Simulation summary

DFT-PBE predicts that VO$_{2}$(R) (remark: doubtful) has a near-Fermi-level density of states (DOS, window half-width ≈ 0.2 eV) of 0.875 states/eV per atom.
DFT-HSE06 predicts that In$_{3}$AsSb$_{2}$ in I$\bar{4}$m2 ((001) in-plane biaxial strain of +1.5%) (remark: doubtful: the step to a band edge, which was taken from another method's bands, may not hold here) has a computed band gap E$_{g}$ of 0.00 eV.
SevenNet-0 (machine-learned potential) gives Zr$_{2}$TaNbN$_{4}$ in Pmm2 a B$_{0}$ of 303 GPa.
GFN1-xTB (tight binding) predicts that HfSi$_{5}$N$_{8}$ in I$\bar{4}$ has an electron band mass of 4.35 m_0.
PBE+D3(BJ) gives VPtSe4 in P2/m an E$_{form}$ of -0.43 eV per atom.
DFT-r2SCAN predicts that TiMo2ReS8 in P3m1 has a net magnetization of 0.06 μB/atom.
DFT-PBE predicts that Zr$_{3}$AlN in Cmcm ((001) in-plane biaxial strain of -0.5%) has a longest N bond length in the first coordination shell of 2.317 Å and an out-of-plane strain normal to (001) of 0.336 %.
DFT-PBEsol predicts that an ultrathin sheet of NiV$_{2}$O$_{6}$ (+1.5% equibiaxial in-plane strain) has a net magnetization of 0.22 μB/atom.
rVV10 gives CuSnO$_{2}$ in P4/nmm an E$_{form}$ of -1.01 eV per atom.
EAM (force field) gives PtNi$_{2}$Cu$_{4}$ in R3m a Hill-averaged shear modulus G$_{H}$ of 54.81 GPa, a Hill-averaged Young's modulus of 145.5 GPa, an elastic modulus C$_{11}$ of 235.5 GPa, an elastic modulus C$_{12}$ of 106.5 GPa, an elastic modulus C$_{13}$ of 81.28 GPa and an elastic modulus C$_{33}$ of 254.5 GPa.
WC gives HfNb$_{2}$N$_{3}$ in I4/mmm a near-Fermi-level density of states (DOS, window half-width ≈ 0.2 eV) of 0.367 states/eV per atom.
optB88-vdW predicts that TaW$_{2}$Ge$_{3}$Si$_{3}$ in I4mm has an E$_{form}$ of -0.05 eV per atom.
Stillinger-Weber (force field) gives CdHgSSe in P3m1 ([0001] axis strained uniaxially by +0.8%) a min. optical phonon freq. at Γ (imag. as negative) of 64.63 cm⁻¹.
DFT-r2SCAN predicts that SrMn4O9 in Pmmn has a largest local spin magnetic moment μ$_{spin}$ of 2.950 μB.
DFT-PBEsol predicts that MgCd$_{5}$Se$_{3}$Te$_{3}$ in P3m1 ([0001] axis strained uniaxially by -0.5%) has an average transverse strain of 0.154 %.
MACE-MPA-0 (machine-learned potential) gives cubic perovskite KZnF$_{3}$ (-2.4% [001] uniaxial strain, lateral dimensions fixed) a strain energy E$_{s}$ of 3.079 meV/atom and an applied uniaxial stress (σ > 0 for tension) of -3.017 GPa.